Formula	Space group	Case	Functional	Remark	Result	measured
GdNiO2	P4/mmm	at 12 GPa	r²SCAN+SOC	-	mean density of states in a window of roughly ±0.2 eV centred on E_F 0.135 states/eV per atom; largest atomic spin magnetic moment 6.750 μB; magnitude of the largest atomic orbital magnetic moment 0.056 μB	-
OsRhPtNi	Pmmm	+1.2% biaxial strain in the (010) plane	DFT (PBEsol)	-	mean density of states in a window of roughly ±0.2 eV centred on E_F 1.497 states/eV per atom; average electron speed at the Fermi level 2.966 10⁵ m/s; ΔE vs. the undeformed cell 5.534 meV per atom; mean in-plane stress (negative in compression) 5.343 GPa	-
Hf₂ZrTiN₄	C2/m	-1% uniaxial strain along [100]	r2SCAN meta-GGA	-	mean density of states in a window of roughly ±0.2 eV centred on E_F 0.357 states/eV per atom; ΔE vs. the undeformed cell 1.322 meV per atom; uniaxial stress (+ tensile, − compressive) -3.721 GPa	-
FeRh₂Al₃	P4/mmm	+1.8% shear strain between [100] and [001]	DFT (PBEsol)	-	mean density of states in a window of roughly ±0.2 eV centred on E_F 0.560 states/eV per atom; ΔE vs. the undeformed cell 1.635 meV per atom; τ_shear 2.332 GPa	-
GaGe	F4̄3m	-	r2SCAN meta-GGA	-	mean density of states in a window of roughly ±0.2 eV centred on E_F 0.565 states/eV per atom; average electron speed at the Fermi level 7.917 10⁵ m/s; stiffness matrix element C11 56.97 GPa; stiffness matrix element C12 59.45 GPa; stiffness matrix element C44 4.07 GPa	-
face-centered cubic Al	-	-	r²SCAN+rVV10	-	mean density of states in a window of roughly ±0.2 eV centred on E_F 0.351 states/eV per atom; average electron speed at the Fermi level 15.29 10⁵ m/s	-
Pt₂SeO	P4/mmm	-	r2SCAN meta-GGA	-	mean density of states in a window of roughly ±0.2 eV centred on E_F 0.574 states/eV per atom; average electron speed at the Fermi level 7.517 10⁵ m/s	-
Co₃CuAg₄	P4/mmm	-	mBEEF	-	mean density of states in a window of roughly ±0.2 eV centred on E_F 0.382 states/eV per atom; spin polarization near E_F -39.61 %; largest atomic spin magnetic moment 2.017 μB	-
TaS2	R-3m	at 4 GPa	HSE06+D3(BJ)	-	mean density of states in a window of roughly ±0.2 eV centred on E_F 0.365 states/eV per atom; average electron speed at the Fermi level 7.010 10⁵ m/s	-
MoRuCoAl	Pmmm	-	r2SCAN meta-GGA	-	mean density of states in a window of roughly ±0.2 eV centred on E_F 0.379 states/eV per atom; average electron speed at the Fermi level 5.113 10⁵ m/s; spin polarization near E_F 48.94 %; Voigt–Reuss–Hill shear modulus 104.8 GPa; Young's modulus (Voigt–Reuss–Hill average) 272.8 GPa; largest atomic spin magnetic moment 1.545 μB	-
Cr2TiTe2Se2	Cm	-1.5% uniaxial strain along [100]	DFT (PBEsol)	-	mean density of states in a window of roughly ±0.2 eV centred on E_F 0.618 states/eV per atom; spin polarization near E_F 36.27 %; largest atomic spin magnetic moment 3.148 μB; ΔE vs. the undeformed cell 1.233 meV per atom; uniaxial stress (+ tensile, − compressive) -1.229 GPa	-
Pd2Ni3GeSi3	Amm2	+3.6% shear strain between [010] and [100]	LAK	-	mean density of states in a window of roughly ±0.2 eV centred on E_F 0.334 states/eV per atom	-
Cr4Mg2CAs	P-3m1	-	r2SCAN meta-GGA	-	mean density of states in a window of roughly ±0.2 eV centred on E_F 0.541 states/eV per atom; spin polarization near E_F -16.90 %; largest atomic spin magnetic moment 3.729 μB	-
Fe₄Co₃Ni	I4/mmm	-	SOGGA11	-	mean density of states in a window of roughly ±0.2 eV centred on E_F 1.168 states/eV per atom; spin polarization near E_F -73.84 %; largest atomic spin magnetic moment 2.596 μB	-
Sc₆MgZnO₂	Fm3̄m	+0.8% biaxial strain in the (110) plane	r2SCAN meta-GGA	-	mean density of states in a window of roughly ±0.2 eV centred on E_F 0.490 states/eV per atom; ΔE vs. the undeformed cell 1.566 meV per atom; mean in-plane stress (negative in compression) 1.768 GPa	-
Pt₃Sn	Pmmn	-	DFT (PBEsol)	-	mean density of states in a window of roughly ±0.2 eV centred on E_F 0.430 states/eV per atom	-
Sr₃BiO₆	R3̄	+1% uniaxial strain along [0001], other dimensions held	DFT-LDA	doubtful: the average over energy may be far from the value at the Fermi level itself, and can even change the other way	mean density of states in a window of roughly ±0.2 eV centred on E_F 1.121 states/eV per atom	-
HfTi₂Pt	Ama2	-	OFR2	-	mean density of states in a window of roughly ±0.2 eV centred on E_F 1.222 states/eV per atom	-
Sr₂Rh₂GeSi	P4mm	-3% biaxial strain in the (001) plane	r2SCAN meta-GGA	-	mean density of states in a window of roughly ±0.2 eV centred on E_F 0.480 states/eV per atom; mean in-plane stress (negative in compression) -4.641 GPa	-
Pt5CuP	P4/mmm	+2.4% uniaxial strain along [100], other dimensions held	DFT (PBEsol)	-	mean density of states in a window of roughly ±0.2 eV centred on E_F 0.815 states/eV per atom; ΔE vs. the undeformed cell 7.042 meV per atom; uniaxial stress (+ tensile, − compressive) 7.387 GPa	-
MnAl	Pm3̄m	+1.5% uniaxial strain along [111], other dimensions held	TM	-	mean density of states in a window of roughly ±0.2 eV centred on E_F 0.980 states/eV per atom; average electron speed at the Fermi level 2.737 10⁵ m/s; spin polarization near E_F -80.47 %; largest atomic spin magnetic moment 1.915 μB; ΔE vs. the undeformed cell 2.210 meV per atom; uniaxial stress (+ tensile, − compressive) 5.176 GPa	unstrained MnAl (τ, P4/mmm): ordered moment = 1.94 μB (for Mn)
Nb₃Ru₄Pt	I4/mmm	-	DFT-LDA	-	mean density of states in a window of roughly ±0.2 eV centred on E_F 0.705 states/eV per atom	-
GeTe3	P21/m	-	SOGGA	-	mean density of states in a window of roughly ±0.2 eV centred on E_F 0.551 states/eV per atom	-
Sr₂Pd₃ZnGe₄	P4̄m2	-	BEEF-vdW	-	mean density of states in a window of roughly ±0.2 eV centred on E_F 0.452 states/eV per atom	-
Si₄Se₅S	C2/m	-	HSE06 hybrid DFT	-	mean density of states in a window of roughly ±0.2 eV centred on E_F 0.200 states/eV per atom	-
Mo₂Si	P6̄2m	on the lattice of Fe2Si	r2SCAN meta-GGA	-	mean density of states in a window of roughly ±0.2 eV centred on E_F 0.474 states/eV per atom	-
Cr3Si-type V₃Pt	-	-	PBEsol+SOC	-	mean density of states in a window of roughly ±0.2 eV centred on E_F 1.383 states/eV per atom	-
MgPd₂Ag	Fm3̄m	-	DFT (PBEsol)	-	mean density of states in a window of roughly ±0.2 eV centred on E_F 0.197 states/eV per atom; total energy with respect to the P4/mmm structure 12.70 meV per atom	-
Ir₃Ni₃Cu	Cm	-	GAM	-	mean density of states in a window of roughly ±0.2 eV centred on E_F 1.566 states/eV per atom	-
TaW2Ag	Fm-3m	-	HSE06 hybrid DFT	-	mean density of states in a window of roughly ±0.2 eV centred on E_F 0.524 states/eV per atom	-
Ti₂Ru₅	R3̄m	-	HSE06 hybrid DFT	-	mean density of states in a window of roughly ±0.2 eV centred on E_F 0.739 states/eV per atom	-
In₂AlSb₃	I4/mmm	+3% uniaxial strain along [110], other dimensions held	r2SCAN meta-GGA	-	mean density of states in a window of roughly ±0.2 eV centred on E_F 0.582 states/eV per atom; ΔE vs. the undeformed cell 7.095 meV per atom; uniaxial stress (+ tensile, − compressive) 2.796 GPa	-